Formula & System & Theory & Remark & Transition level above valence band of In0.5Ga0.5As (0/-1) [eV] \\
\hline
an O vacancy with added N near the interface of Al2O3 on cation-terminated In0.5Ga0.5As(001) & 0.1 Å into the In0.5Ga0.5As from interface 1, the upper cation-terminated (001) face of In0.5Ga0.5As against Al2O3 & HSE06 hybrid DFT & one site in one model; a metastable level; includes a wider rearrangement of the stack; this method missed its lab check & 0.26 \\